DFT results

crystal	case	theory	shortest Mn-Mo distance from the solute [Å]	Bader charge of the Mn solute [e]	Hirshfeld magnetic moment of the Mn solute [μB]	Voronoi volume of the Mn solute [Å³]
manganese at the [11̄0] tilt Σ3 (111) symmetric coincidence-site-lattice grain boundary in BCC Mo	solute at its minimum-energy site, area per solute 0.69 nm²	r2SCAN meta-GGA	2.39	-0.19	2.17	14.4